Task: estimate the PBEsol on HSE06 geometries result for the (N_O–Al_Hf) defect complex in ordered Hf0.5Zr0.5O2 (space group Pc) (polar orthorhombic phase, Hf and Zr in alternate (001) planes, charge -1, spin 1/2, on the O site with 2 Hf and 1 Zr at a mean 2.11 Å, about C1 symmetry, nucleus: Hf with 6 O at 2.02 to 2.32 Å and 1 N at 2.23 Å, 2.23 Å from the atom with the most spin) (remark: this charge is never the stable one).
Answer: net spin on the atom (in its Voronoi cell) -0.005 electrons

Task: estimate the DD-RSH-CAM result for B_i in cubic ordered Mg0.125Zn0.875Se (space group F-43m) (ordered alloy) (remark: a lower state may be missing; this method missed its lab check).
Answer: lowest stable charge -1 e

Task: estimate the r2SCAN meta-GGA result for Co on Al's site in alpha-Al2O3 (space group R-3c) (net spin 2 μB at charge 0 and 3 μB at charge -1, in a metastable form at charge 0) (remark: a lower electronic state was found).
Answer: mass-weighted displacement ΔQ between the charge states (0/-1) 1.49 amu^½ Å and largest displacement of an atom between the charge states (0/-1) 0.14 Å

Q: What does r2SCAN meta-GGA give for Ge_i diffusion in wurtzite BeO (space group P6_3mc) (path: the lowest for long-range travel within one plane, charge 0) (remark: a rival form or path lies close; not checked against measurements)?
A: The migration barrier at a hydrostatic volume change of -1.5% is 0.899 eV, the migration barrier at a hydrostatic volume change of +1.5% is 0.753 eV and the migration barrier at -1% strain under uniaxial stress along [100] in the most favourable orientation is 1.013 eV.